Co2W (C2/m, No. 12), P = 12 GPa; r2SCAN+SOC; N(E) within ~0.2 eV of EF 0.968 states/eV per atom